{"formula": "near-interfacial oxygen vacancy in the Al2O3/Al0.25Ga0.75N(0001) system", "case": "N-face (000-1) Al0.25Ga0.75N/a-Al2O3 interface 2, site 2.9 Å into the Al2O3, bonded to 3 Al", "xc": "HSE06", "remark": "one site in one model; includes a wider rearrangement of the stack; a lower structure may be missing; this method missed its lab check", "effective correlation energy U for defect charge q = +1 [eV]": -0.77}
{"formula": "elementary step Nb(CH3)2Cl2* + * → Nb(CH3)Cl2* + CH3* on Si-terminated NbSi2(10-12)", "xc": "harmonic transition-state theory on optB88-vdW//rev-vdW-DF2", "remark": "the same calculation in rev-vdW-DF2 missed its lab check on barriers; the surface itself rearranges; only an estimate, as no saddle converged", "log10 k_fwd (s⁻¹) at 200 °C": 12.7, "log10 k_fwd (s⁻¹) at 300 °C": 12.7, "log10 k_fwd (s⁻¹) at 400 °C": 12.7, "log10(k_rev/s⁻¹) at 300 °C, per site at unit coverages": 3.4}
{"formula": "epitaxial Co strained to the in-plane lattice of Ir(100)", "xc": "rev-vdW-DF2", "remark": "the same calculation in r2SCAN+rVV10 missed its lab check on wetting", "ΔE per atom for adding monolayer 1 from unstrained bulk metal (< 0 for wetting) [eV]": -0.06, "ΔE per atom for adding monolayer 2 from unstrained bulk metal [eV]": 0.08, "ΔE per atom for adding monolayer 3 from unstrained bulk metal [eV]": 0.08, "difference in surface energy between the 1 ML-covered and clean substrate, film atoms referenced to the bulk metal [J m-2]": -0.12, "monolayer binding energy per adatom, relative to atoms in vacuum, for the first ML (> 0 if bound) [eV]": 5.23, "burial energy per atom of the first monolayer, below the substrate's top layer [eV]": 0.18}
{"formula": "gas-phase reaction Al(CH3CH(CH3)O)(N(CH3)2)2 → Al(CH3CH(CH3)O)(N(CH3)2) + N(CH3)2", "xc": "PBE0-D3(BJ)", "remark": "not checked against measurements", "molar reaction enthalpy at 298 K [kJ mol⁻¹]": 359.0, "ΔS_reaction (T = 298 K, P = 1 bar) [J/(mol K)]": 197}
{"formula": "α-cristobalite SiO2(101) with 4.9 single silanols per nm²", "case": "reaction O-InMe2* + H2O → O-InMe(OH)* + CH4 (co-reactant's ligand exchange; following O-H* + InMe3 → O-InMe2* + CH4; the grafted In is bonded to one O and one OH of the surface), 1.63 nm² cell", "xc": "transition-state theory on RPBE//r2SCAN+rVV10", "remark": "r2SCAN+rVV10 missed its lab check on barriers", "log10 r (r in s⁻¹ per free site), from the gas phase at 1 Torr and 100 °C": -8.5, "log10 r (r in s⁻¹ per free site), from the gas phase at 1 Torr and 200 °C": -6.2, "log10 r (r in s⁻¹ per free site), from the gas phase at 1 Torr and 300 °C": -4.8, "log10 r (r in s⁻¹ per free site), from the gas phase at 1 Torr and 400 °C": -3.7, "log10 of the surface reaction rate constant in s⁻¹, starting from the adsorbed state, at 100 °C": -1.4, "log10 of the surface reaction rate constant in s⁻¹, starting from the adsorbed state, at 200 °C": 1.8}
{"formula": "bare Co(0001)", "case": "ordered monolayer of the carboxylic acid C12H24O2 (R-COOH → RCOO* + ½ H2, R = undecyl), 4.76 molecules per nm², 1 per cell", "xc": "BEEF-vdW on rev-vdW-DF2 geometries", "remark": "not checked against measurements; uncertain by about 0.2 μB", "change in the ferromagnetic slab's spin magnetic moment on monolayer formation [μB per molecule]": 0.0}
{"formula": "diamond cubic Si", "sg": "Fd-3m", "case": "interstitial vanadium (V, which isn't a vacancy), charge +1, spin 2, about D2d symmetry, nucleus: V with 10 Si at 2.47 to 2.75 Å, part of the defect and with the most spin", "xc": "PBEsol on HSE06 geometries", "remark": "the ground state is unsure; not a gapped ground state in this method", "Voronoi atomic spin population ρ [electrons]": 2.030}
{"formula": "Cr diffusion along the Σ5(310)[001] STGB in fcc Au", "xc": "r2SCAN", "remark": "this method missed its lab check; may depend on the cell's width", "activation energy for diffusion along [001] (including any defect formation energy) [eV]": 0.85}